ZnBr2 in I41/acd | RPBE//rev-vdW-DF2 (remark: not checked against measurements) | harmonic enthalpy of formation at 298 K (from solid Zn and Br2 gas at 1 bar): -0.895 eV/atom
N_O defect in a-In-Ga-O (In/Ga = 3/1), O site originally coordinated by two Ga (1.84, 1.88 Å) and one In (2.18 Å), Fermi level at the CBM, referenced to ½N2 and ½O2 | DFT-r2SCAN (remark: a learned potential made the glass; not checked against measurements, and a related check on crystals missed; a single hole may be bound too weakly; one site in one model) | formation energy (charge 0): 4.72 eV
oxidation of the Ge–Ge bond in the Ge model cluster GeH(GeH3)2-GeH3 by aqueous H2O2, one-step oxidation, [etchant] = 1 M, 3 extra explicit H2O | r2SCAN-D4/SMD//B3LYP-D4 (remark: this method missed its lab check; B3LYP-D4 and ωB97M-V disagree, so the saddle may be misplaced; ωB97M-V's barriers for Ge and SiGe are far above those from measured etch rates) | Gibbs energy barrier at 25 °C (largest rise from the reactants or any minimum reached first): 109.0 kJ/mol | log10 of the Eyring rate per bond in s⁻¹ (25 °C, 1 mol/L of etchant): -6.3
the reaction 3 Ir(Me-amd)(CO)2(g) + 5 SiH3N(CH3)2(g) → Ir3Si5(s) + 3 CH3CHNCH3(g) + 5 CH3NCH2(g) + 3 HCN(g) + 6 CO(g) + 23/2 H2(g), Me-amd: N,N'-dimethylacetamidinate | ωB97M-V with measured sublimation enthalpies and rev-vdW-DF2's formation energy of the solid (remark: this method missed its lab check) | reaction enthalpy at 298 K: 7.47 eV
m-zirconia, nitrogen incorporated on the oxygen sublattice (N_O), charge +2, spin 1/2, on the O site with 3 Zr at a mean 2.09 Å, about C1 symmetry, nucleus: Zr with 7 O at 2.07 to 2.30 Å, 3.13 Å from the atom with the most spin | DFT-HSE06 | quadrupole coupling eQVzz/h of ⁹¹Zr: -43.8 MHz | field-gradient asymmetry η: 0.08 | net spin on the atom (in its Voronoi cell): 0.006 electrons | net s spin on the atom (in its PAW sphere): 0.002 electrons | net p spin on the atom (in its PAW sphere): 0.001 electrons | net d spin on the atom (in its PAW sphere): 0.003 electrons
reaction Mo((CH3)3CN)2(N(CH3)2)2* → Mo((CH3)3CN)2(CH3NCH2)(N(CH3)2)* + H* on Si-terminated Mo3Si(110) | r2SCAN+rVV10//rev-vdW-DF2 (remark: the same calculation in rev-vdW-DF2 missed its lab check) | activation barrier from the adsorbed reactant: 0.89 eV | energy of the transition state relative to the gas-phase reactant: -2.49 eV
copper (Cu) in Fm-3m, No. 225, Ta solute substituting for Cu at the edge dislocation with Burgers vector 1/2⟨110⟩, dislocation with b = 1/2⟨110⟩ lying along ⟨112⟩ in the (111) slip plane, defect–image distance 8.7 Å along the line | r2SCAN on PBEsol geometries (remark: this method missed its lab check) | binding energy to the dislocation (positive if they attract): 0.32 eV
Ca1 Ge2 Ir2 in I4/mmm, No. 139, geometry optimized at the r²SCAN level | HSE06 + Boltzmann transport with a constant mean free path (remark: not checked against measurements) | transverse orbital magnetoresistance Δρ/ρ (averaged over three axes, with field times mean free path at 100 T nm): 0.42 % | transverse orbital magnetoresistance Δρ/ρ (averaged over three axes, with field times mean free path at 1000 T nm): 15 % | longitudinal orbital magnetoresistance Δρ/ρ (averaged over three axes, with field times mean free path at 100 T nm): 0.16 % | longitudinal orbital magnetoresistance Δρ/ρ (averaged over three axes, with field times mean free path at 1000 T nm): 7.3 %
[SnF5(OH)]2- in aqueous media, geometry: octahedral, multiplicity: 1 | B3LYP-D4/C-PCM with no outer waters | highest harmonic wavenumber: 3794 cm-1
the gas-phase dissociative ionization e⁻ + GeF4(NHMe2) → GeF4⁺ + HNMe2 + 2 e⁻ | B2GP-PLYP-D3(BJ)//ωB97X-D3(BJ) (remark: not checked against measurements) | thermochemical threshold energy at 0 K: 15.92 eV
bond scission of adsorbed CHNH2 that gives CHNH* and H* on cobalt (0001) | r2SCAN+rVV10//rev-vdW-DF2 (remark: not checked against measurements) | reaction energy (each species adsorbed separately): -0.69 eV
unsupported 8-cation-layer (101) slab cleaved from ferroelectric o-HfO2 (Pca21), polar axis [001], HF-covered surfaces (3 HF/36 Å² each) | r2SCAN on r2SCAN+rVV10 geometries (remark: not checked against measurements; includes the effect of the field from its faces' net charge; it may have no barrier to the lower form; only metastable) | excess energy per surface area (mean of both faces, relative to the crystal and free HF at 0 K): -0.541 J/m² | energy relative to the bulk monoclinic (P21/c) phase and free HF at 0 K: -91.9 meV per cation | energy change from the bare film (per HF taken up, negative if favorable): -1.998 eV
amorphous In-Ga-Zn oxide (In:Ga:Zn = 10:1:1), metal with a share of the trapped electrons at an O vacancy holding one H (charge -1; with two electrons trapped on metals) | LAK on r2SCAN geometries (remark: such values missed their lab check, which had only other elements; a learned potential made the glass; most sites may ionize in a larger cell; some sites include a lasting rearrangement of the glass; most sites are probably less stable than at charge +1) | size of the quadrupole coupling C_Q of ¹¹⁵In (mean over 11 sites where that is In): 246 MHz | size of the quadrupole coupling C_Q of ¹¹⁵In (lowest of 11 sites where that is In): 95 MHz | size of the quadrupole coupling C_Q of ¹¹⁵In (highest of 11 sites where that is In): 473 MHz | scatter (1σ) of the size of the quadrupole coupling C_Q of ¹¹⁵In (over 11 sites where that is In): 106 MHz | size of the quadrupole coupling C_Q of ¹¹⁵In (mean over the 3 sites where it's bonded to 3 O): 147 MHz | size of the quadrupole coupling C_Q of ¹¹⁵In (mean over the 6 sites where it's bonded to 4 O): 266 MHz
diamond cubic Si in Fd-3m, In on Si's site next to interstitial Si, in its lowest form at each charge | DD-r2SCAN | lowest principal value of the elastic dipole (positive if it expands the crystal) (charge +1, Fermi level at the valence band top): 9.5 eV | middle principal value of the elastic dipole (positive if it expands the crystal) (charge +1, Fermi level at the valence band top): 9.5 eV | highest principal value of the elastic dipole (positive if it expands the crystal) (charge +1, Fermi level at the valence band top): 19.4 eV
gas-phase dissociative ionization e⁻ + SeH(NEtMe) → Se(NEtMe) + H⁺ + 2 e⁻ | B2GP-PLYP-D3(BJ)//ωB97X-D3(BJ) (remark: not checked against measurements) | thermochemical threshold energy at 0 K: 16.18 eV
α-cristobalite SiO2(101) with 4.9 single silanols per nm², reaction O-AlMe2* + H → O-AlMe(CH2)* + H2 (hydrogen abstraction by a radical; following O-H* + AlMe3 → O-AlMe2* + CH4; the grafted Al is bonded to one O and one OH of the surface), 1.63 nm² cell | r2SCAN+rVV10 | Bader charge of the reacting C atom at the transition state: -0.78 e